compound	system	method	remark	result
amorphous indium-zinc oxide (2:1 In:Zn)	In atom (with a share of the trapped electrons; neighbours O at 2.09, 2.23, 2.28 and 2.32 Å; nearest metal Zn at 3.12 Å; 2.8 Å from the defect) at interstitial H (charge -1; as a hydroxyl; nearest metals In at 2.4 Å, In at 2.6 Å, Zn at 2.7 Å, Zn at 2.7 Å and In at 2.8 Å)	LAK on r2SCAN geometries	such values missed their lab check, which had only other elements; a learned potential made the glass; it may ionize in a larger cell; metals trap two of the electrons, and in HSE06 such forms are almost never as stable as charge +1	¹¹⁵In NQCC (C_Q) -173 MHz; quadrupolar asymmetry 0.82
organosilicate glass (SiCOH) with one methyl group to three Si (modelled as Si30C10O55H30)	reaction Si-O + H2S → Si-SH + H-O of one molecule with one Si-O bond, at one 1.63 Å bond picked for a low product, with the attacked Si bonded to 3 O and 1 C, and the leaving O to 2 Si at an angle of 151° to the bond, with the molecule beside it, before it reacts	r2SCAN+rVV10	the glass is a bond-switching model	separation between the Si under attack and the departing O 1.64 Å; distance from the molecule-derived S to the attacked Si site 3.89 Å; r(S_mol···H_transferred) 1.34 Å; internuclear distance r from the migrating H to the leaving-group O 2.08 Å